First-principles data

Compound	Symmetry	System	Theory	Remark	Result
In<sub>2</sub>Sc<sub>6</sub>O	Fm-3m	-	r²SCAN	-	E<sub>f</sub> -1.0 eV/atom
P42/mnm RuO2(100) on Fm-3m Na2Te(111), fit 2	-	-	r²SCAN+rVV10 with HSE06 band edges	this method failed a lab check: a barrier's change between two metals on one substrate	electron injection barrier 1.96 eV; hole injection barrier 0.757 eV
Ni<sub>2</sub>CoHoB<sub>2</sub>	Cmmm	(221) face, no spin	DFT-LDA	-	surface energy σ 2.4 J m-2
calcium oxide (100) (Fm-3m) on top of barium hexafluorosilicate (11-20) (R-3m)	-	-	r²SCAN+rVV10	-	work of separation 0.524 J m-2; shortest nearest-neighbor distance across the interface 2.36 Å; interface dipole potential step ΔV -0.848 eV